{"compound": "SiSeS", "space_group": "Pbcm", "system": "Pbcm order with 33% unlike pairs", "method": "LDA", "calculated band gap [eV]": 2.22}